Calculated properties

r2SCAN predicts that Ti3Ru2Cu in P4/mmm has a ΔEf of -0.57 eV/atom.
PBEsol gives CuGeSbSe in R3m a ΔEf of -0.07 eV/atom.